## hexagonal Mg3Sc3Au2 (space group No. 189), with the lattice vectors of Mg3Sc3Rh2
DFT (PBEsol) results
phonon contribution to the basal-plane electrical resistivity at 300 K: 59.98 μΩ·cm
c-axis resistivity due to electron-phonon scattering at 300 K: 25.45 μΩ·cm
electron-phonon coupling constant λ: 0.432
electronic mean free path ℓ at 300 K: 4.384 nm